{"compound": "cubic indium nitride (InN)", "space_group": "Pa-3, #205", "method": "r²SCAN", "formation energy [eV per atom]": 0.1, "expt.": "InN (P63mc): formation enthalpy -4.2 kcal/mol (298 K)"}
{"compound": "Na2CuO2", "space_group": "Immm", "method": "r²SCAN+U", "formation energy [eV per atom]": -1.3}
{"compound": "NbPO2N2", "space_group": "I41md", "method": "HSE06", "formation energy [eV per atom]": -1.5}
{"compound": "hexagonal Sr3Nb3Mo4Se14F3", "space_group": "P-6, #174", "method": "r²SCAN", "formation energy [eV per atom]": -1.5}
{"compound": "tetragonal DyFeSi3", "space_group": "I4mm, #107", "method": "r²SCAN", "formation energy [eV per atom]": -0.5}
{"compound": "cubic ordered Mg0.25Zn0.75", "space_group": "Pm-3m, #221", "method": "r²SCAN", "formation energy [eV per atom]": 0.0}
{"compound": "Ta2WTc", "space_group": "Fm-3m", "method": "r²SCAN", "formation energy [eV per atom]": -0.3}
{"compound": "orthorhombic MgBeSiO4", "space_group": "Pnma, #62", "method": "r²SCAN", "formation energy [eV per atom]": -2.9}
{"compound": "rhombohedral SnV6O12", "space_group": "R-3, #148", "method": "r²SCAN", "formation energy [eV per atom]": -2.5}
{"compound": "hexagonal CsSnBi", "space_group": "P6_3mc, #186", "method": "r²SCAN", "formation energy [eV per atom]": -0.4}
{"compound": "tetragonal TaO(AsO4)", "space_group": "P4/n, #85", "method": "r²SCAN", "formation energy [eV per atom]": -2.2}
{"compound": "hexagonal LiBe2NbO4", "space_group": "P6_3/mmc, #194", "method": "r²SCAN", "formation energy [eV per atom]": -2.7}
{"compound": "CF-type monocalcium aluminate", "method": "r²SCAN", "formation energy [eV per atom]": -3.3, "expt.": "CaAl2O4 (orthorhombic): formation enthalpy -2326 kJ/mol"}
{"compound": "hexagonal Ti6Si2B", "space_group": "P-62m, #189", "method": "r²SCAN", "formation energy [eV per atom]": -0.7}
{"compound": "rhombohedral Ga2SnSe3", "space_group": "R3m, #160", "method": "r²SCAN+rVV10", "formation energy [eV per atom]": -0.6}
{"compound": "tetragonal BaCu6O4", "space_group": "I4_122, #98", "method": "r²SCAN+U", "formation energy [eV per atom]": -1.0}